When Ca4Zn2Ga in R-3m is calculated with r2SCAN, the electrons per atom (filled shells, Zn 3d) is 10, the band centre from the Fermi level (filled shells, Zn 3d) is -7.41 eV, the electrons per atom (filled shells, Ga 4s) is 1.7, the band centre from the Fermi level (filled shells, Ga 4s) is -5.82 eV, the electrons per atom (filled shells, Ga 4p) is 3.6 and the band centre from the Fermi level (filled shells, Ga 4p) is -1.43 eV. We ran r2SCAN on Sr2Ca6Pd in Fm-3m and found that its unscreened plasma energy of free electrons is 3.13 eV, its lowest plasmon is 4.33 eV, its width of clear window above plasmon is 0.00 eV, its plasmonic quality −ε1/ε2 at 633 nm is 1.6, its sunlight absorbed by an opaque piece is 30 % and its daylight through a 10 nm film is 61 %. When malayaite (CaSnSiO5) is calculated with r2SCAN, the mean Bader charge (Ca) is 1.65 e, the mean Bader charge (Sn) is 2.65 e, the mean Bader charge (Si) is 3.31 e and the mean Bader charge (O) is -1.52 e. We ran r2SCAN on Pt3AuO6 in Cmmm and found that its elastic constant (C11) is 346 GPa, its elastic constant (C12) is 195 GPa, its elastic constant (C13) is 139 GPa, its elastic constant (C22) is 350 GPa, its elastic constant (C23) is 182 GPa and its elastic constant (C33) is 293 GPa. When LiGaSeS in Cc is calculated with r2SCAN, the quadrupole coupling size (Ga) is 2.38 MHz, the highest NQR line (Ga) is 1.26 MHz, the field gradient Vzz (Se) is -24.6 ×10²¹ V/m², the field gradient's asymmetry (Se) is 0.76, the field gradient Vzz (S) is -10.4 ×10²¹ V/m² and the field gradient's asymmetry (S) is 0.92. When Ag5Au2Ga2 in C2/m is calculated with r2SCAN, the resistivity times mean free path along worst axis is 15.3 ×10⁻¹⁶ Ω m². When PdPt2Se4 in Fd-3m is calculated with r2SCAN (remark: metallic, and in good metals electrons carry most of the heat), the bulk over shear modulus is 3.57, the longitudinal sound speed is 3.96 km/s, the transverse sound speed is 1.79 km/s, the mean sound speed is 2.02 km/s, the Debye temperature is 218 K and the minimum lattice thermal conductivity is 0.55 W/(m K). We ran r2SCAN on SrMnIrP2 in I-4m2 and found that its largest spin moment within a sphere is 2.99 μB.